Simulation summary

Compound & Symmetry & Case & Method & Ionization energy [eV] \\
\hline
ScClI2 & C2/m & sheet, 2 layers & rVV10 & 6.36 \\